* the gas-phase reaction AlH2(OiPr) → AlH2(OH) + propene: r²SCAN-D4//PBE0-D3(BJ) (remark: not checked against measurements) enthalpy of reaction at 298 K 61.2 kJ mol⁻¹
* gas-phase reaction SiMe3(vinyl) → SiHMe3 + C2H2: ωB97M-V//PBE0-D3(BJ) (remark: not checked against measurements) enthalpy of reaction at 298 K 181.7 kJ mol⁻¹, Gibbs free energy change of the reaction at 298 K and 1 bar 141 kJ mol⁻¹, Gibbs free energy change of the reaction at 500 K and 1 bar 112 kJ mol⁻¹, Gibbs free energy change of the reaction at 700 K and 1 bar 83 kJ mol⁻¹
* the gas-phase reaction IrH(PF3)4 → Ir(PF3)4 + H: rev-vdW-DF2//PBE0-D3(BJ) (remark: not checked against measurements) enthalpy of reaction at 298 K 335.7 kJ mol⁻¹
* gas-phase reaction InEt → InH + C2H4: CCSD(T)//PBE0-D3(BJ) (remark: not checked against measurements) enthalpy of reaction at 298 K 99.9 kJ mol⁻¹
* gas-phase reaction SiH3N(CH3)2 → SiHN(CH3)2 + H2: CCSD(T)//PBE0-D3(BJ) (remark: not checked against measurements) enthalpy of reaction at 298 K 145.1 kJ mol⁻¹
* gas-phase reaction Rh(Me-amd)(C2H4)2 + H2 → RhH(C2H4)2 + HMe-amd, Me-amd: N,N'-dimethylacetamidinato: ωB97M-V//PBE0-D3(BJ) (remark: not checked against measurements) enthalpy of reaction at 298 K 86.3 kJ mol⁻¹, Gibbs free energy change of the reaction at 298 K and 1 bar 67 kJ mol⁻¹, Gibbs free energy change of the reaction at 500 K and 1 bar 53 kJ mol⁻¹, Gibbs free energy change of the reaction at 700 K and 1 bar 40 kJ mol⁻¹
* gas-phase reaction In(dmap)3 + H2O → In(OH)(dmap)2 + Hdmap, dmap: 1-dimethylamino-2-propoxo: ωB97M(2)//PBE0-D3(BJ) (remark: not checked against measurements) enthalpy of reaction at 298 K 17.9 kJ mol⁻¹
* gas-phase reaction TeH(tBu) → Te + isobutane: ωB97M-V//PBE0-D3(BJ) (remark: not checked against measurements; spin-orbit coupling is treated only roughly) enthalpy of reaction at 298 K 66.5 kJ mol⁻¹, Gibbs free energy change of the reaction at 298 K and 1 bar 32 kJ mol⁻¹, Gibbs free energy change of the reaction at 500 K and 1 bar 9 kJ mol⁻¹, Gibbs free energy change of the reaction at 700 K and 1 bar -12 kJ mol⁻¹
* gas-phase reaction MoOF4 → MoOF3 + F: r²SCAN+rVV10//PBE0-D3(BJ) enthalpy of reaction at 298 K 470.4 kJ mol⁻¹
* gas-phase reaction MoOF4 + C6H5OH → Mo(OC6H5)(OH)F4, second reactant: a molecular model of a phenolic hydroxyl; surface modeled: an oxidised carbon mask, or a resist: ωB97M-V//ωB97X-D3(BJ) (remark: not checked against measurements) ΔH_rxn at 298 K 22.5 kJ mol⁻¹, reaction Gibbs energy ΔrG at 100 °C and 1 bar 84.7 kJ mol⁻¹, reaction Gibbs energy ΔrG at 200 °C and 1 bar 102.2 kJ mol⁻¹, reaction Gibbs energy ΔrG at 300 °C and 1 bar 119.5 kJ mol⁻¹, reaction Gibbs energy ΔrG at 400 °C and 1 bar 136.8 kJ mol⁻¹
* addition reaction MoOCl3 + SiH4 → Mo(SiH3)(OH)Cl3 in the gas phase: PW6B95-D3(BJ)//ωB97X-D3(BJ) (remark: not checked against measurements) ΔH_rxn at 298 K 47.8 kJ mol⁻¹
* abstraction IrCl3(g) + SiH3(g) → IrCl2(g) + SiH3Cl(g): PW6B95-D3(BJ)//ωB97X-D3(BJ) (remark: the same calculation in ωB97M-V missed its lab check on transition metals' reaction enthalpies; strong spin-orbit coupling is left out) ΔH_rxn at 298 K -210.6 kJ mol⁻¹
* the gas-phase reaction Ta(N(CH3)2)5 → Ta(CH3NCH2)(N(CH3)2)3 + HN(CH3)2: RPBE//PBE0-D3(BJ) (remark: not checked against measurements) enthalpy of reaction at 298 K 17.2 kJ mol⁻¹
* gas-phase ligand exchange GeCl4 + Al(N(CH3)2)3 → GeCl3N(CH3)2 + Al(N(CH3)2)2Cl: ωB97M-V//ωB97X-D3(BJ) (remark: not checked against measurements) ΔH_rxn at 298 K -52.6 kJ mol⁻¹, reaction Gibbs energy ΔrG at 100 °C and 1 bar -64.5 kJ mol⁻¹, reaction Gibbs energy ΔrG at 200 °C and 1 bar -67.4 kJ mol⁻¹, reaction Gibbs energy ΔrG at 300 °C and 1 bar -70.3 kJ mol⁻¹, reaction Gibbs energy ΔrG at 400 °C and 1 bar -73.1 kJ mol⁻¹
* the gas-phase reaction Ga(OEt)3 + NH3 → Ga(NH2)(OEt)2 + EtOH: ωB97M-V//PBE0-D3(BJ) (remark: not checked against measurements) enthalpy of reaction at 298 K 17.5 kJ mol⁻¹, Gibbs free energy change of the reaction at 298 K and 1 bar 7 kJ mol⁻¹, Gibbs free energy change of the reaction at 500 K and 1 bar -3 kJ mol⁻¹, Gibbs free energy change of the reaction at 700 K and 1 bar -14 kJ mol⁻¹
* gas-phase reaction Zr(NiPr2)(OMe)3 → Zr(NHiPr)(OMe)3 + propene: r²SCAN-D4//PBE0-D3(BJ) (remark: not checked against measurements) enthalpy of reaction at 298 K 70.2 kJ mol⁻¹
* the gas-phase ligand exchange SiH2I2 + SiH2Cl2 → SiH2ClI + SiH2ClI: PBE0-D3(BJ)//ωB97X-D3(BJ) (remark: not checked against measurements) ΔH_rxn at 298 K 3.5 kJ mol⁻¹
* gas-phase reaction BCl2(NMe2) → BHCl2 + MeN=CH2: PBE0-D3(BJ) (remark: not checked against measurements) enthalpy of reaction at 298 K 241.9 kJ mol⁻¹, entropy of reaction, ΔS_rxn (T = 298 K, P = 1 bar) 174 J/(mol K)
* the gas-phase protolysis RhCl3 + N2H4 → Rh(NH2NH)Cl2 + HCl: PBE0-D3(BJ)//ωB97X-D3(BJ) (remark: the same calculation in ωB97M-V missed its lab check on transition metals' reaction enthalpies; a ground state's spin is unsure) ΔH_rxn at 298 K -99.4 kJ mol⁻¹
* gas-phase reaction Ru(EtCp)Me(CO)2 + SiH4 → Ru(EtCp)H(CO)2 + SiH3Me: CCSD(T)//PBE0-D3(BJ) (remark: not checked against measurements) enthalpy of reaction at 298 K -63.1 kJ mol⁻¹
* vapor-phase conversion of Rh(CH2CHCH2)(CO) into RhH(CH2CHCH2)(OH)(CO) via H2O oxidative addition: ωB97M-V//ωB97X-D3(BJ) (remark: this method missed its lab check on transition metals' reaction enthalpies) ΔH_rxn at 298 K 12.7 kJ mol⁻¹, reaction Gibbs energy ΔrG at 100 °C and 1 bar 68.7 kJ mol⁻¹, reaction Gibbs energy ΔrG at 200 °C and 1 bar 83.6 kJ mol⁻¹, reaction Gibbs energy ΔrG at 300 °C and 1 bar 98.4 kJ mol⁻¹, reaction Gibbs energy ΔrG at 400 °C and 1 bar 112.8 kJ mol⁻¹
* gas-phase reaction Hacac → CH3CCC(CH3)O + H2O, Hacac: acetylacetone (enol): r²SCAN+rVV10//PBE0-D3(BJ) (remark: not checked against measurements) enthalpy of reaction at 298 K 208.5 kJ mol⁻¹
* the gas-phase reaction CH3CHO → CH3 + HCO: ωB97M-V//PBE0-D3(BJ) enthalpy of reaction at 298 K 355.8 kJ mol⁻¹
* the gas-phase reaction Zn(OiPr)2 + H2O → Zn(OH)(OiPr) + iPrOH: PBE0-D3(BJ) (remark: not checked against measurements) enthalpy of reaction at 298 K 1.5 kJ mol⁻¹, entropy of reaction, ΔS_rxn (T = 298 K, P = 1 bar) 42 J/(mol K)